Calculated properties

We ran DFT (r2SCAN) on Mg on Hf's site next to interstitial H in HfZrO4 in Pc (an ordered alloy) and found that its transition level above valence band (-1/-3) is 3.61 eV.

We ran r2SCAN with HSE06 band edges on a Li-on-Ta antisite defect in monoclinic Li5TaO5 in C2/m, monoclinic (remark: further charges may be stable) and found that its transition level above valence band (-3/-4) is 3.46 eV and its transition level below conduction band (-3/-4) is 1.90 eV.

When a F dopant on a Se site in orthorhombic BaAg2SnSe4 in I222, orthorhombic is calculated with r2SCAN+rVV10 with HSE06 band edges, the transition level above valence band (+1/0) is 0.03 eV, the transition level below conduction band (+1/0) is 0.84 eV, the transition level above valence band (0/-1) is 0.03 eV and the transition level below conduction band (0/-1) is 0.83 eV.

We ran hybrid DFT (HSE06) on a Mn dopant on a Hf site in orthorhombic Hf2N2S in Immm, orthorhombic and found that its transition level above valence band (0/-1) is 0.22 eV, its transition level below conduction band (0/-1) is 2.99 eV, its transition level above valence band (-1/-2) is 1.73 eV and its transition level below conduction band (-1/-2) is 1.48 eV.